Calculated properties

SrSi2-type BaSi2, La_Ba, sublattice concentration 1/8 by SCAN (remark: doubtful: it includes the strain energy of another functional's geometry) => substitution energy 0.04 eV
Zr2Pd4ZnAl (P-3m1, no. 164), (10-10)-oriented surface, t_film = 7.4 Å by DFT (LDA) (remark: doubtful: it includes the strain energy of another functional's geometry) => surface energy 2.30 J/m²
Pb4SeTe3 (Pm), neutral Se vacancy, 32-atom cell by hybrid DFT (HSE06) => calculated widest gap near the Fermi level 0.613 eV, calculated gap between filled and empty levels 0.613 eV
Al5P3Sb2 (Imm2, no. 44), (100)-oriented surface, t_film = 8.1 Å by HISS => calculated smallest direct gap 2.091 eV
RbKMgH4 (I4mm, no. 107) by r2SCAN+rVV10 => volume 16.2 Å³ per atom
Rb2CoSe2 (Ibam, no. 72), Fe_Co, sublattice concentration 1/6 by DFT (r2SCAN) (remark: not the ground state) => net spin moment of the cell 19 μB, largest spin moment on one atom 3.492 μB
LaCdIn2Al4 (P4/mmm, no. 123) by DFT-PBEsol => density of states within about 0.4 eV of the Fermi level 0.386 states/eV per atom, highest zone-centre vibration of the computed cell 307.1 cm⁻¹
SrPd2Ga3 (P6/mmm, no. 191), neutral V_Sr, 36-atom supercell, referenced to the pure elements by r2SCAN+SOC (remark: doubtful: it includes the strain energy of another functional's geometry) => formation energy 3.27 eV
BaCuZn2 (R-3m, no. 166), neutral Zn_i, 32 atoms/cell by DFT (r2SCAN) => largest shift of a host atom 1.084 Å
La2MnPt9 (P4/mmm, no. 123), neutral V_Pt (site 2 of 4), 24-atom supercell, referenced to the pure elements by WC (remark: doubtful: it includes the strain energy of another functional's geometry) => formation energy 0.95 eV
Pd2Co2Ni2Ge3 (Amm2, no. 38) by DFT-PBEsol => formation energy -0.32 eV per atom
SrNi4O8 (R-3m, no. 166) by HISS => calculated widest gap near the Fermi level 1.992 eV, calculated gap between filled and empty levels 1.992 eV, largest spin moment on one atom 1.747 μB